DFT results

Formula; Space group; System; Method; Remark; Result
A15 V3Si; #223; -3% uniaxial strain along [110]; DFT-PBEsol; without LO-TO splitting; highest phonon wavenumber at q = 0 (without LO–TO splitting) 376 1/cm
ScZrV2P2; I4mm; -; PET-OMAD-S (machine-learned potential); -; lowest zone-centre optic mode frequency (negative when imaginary) 166.2 1/cm